tetragonal TiLi2MgSe4 [I-4] by HSE06 -> CBM effective mass 1.72 m0
monoclinic Mg3Sr2AsP7 [Cm] by r²SCAN -> CBM effective mass 0.43 m0
monoclinic ThAg2Na2S4 [C2/m] by rev-vdW-DF2 -> CBM effective mass 0.30 m0
rhombohedral ordered ZnSe0.25Te0.75 [R3m] by PBEsol -> CBM effective mass 0.09 m0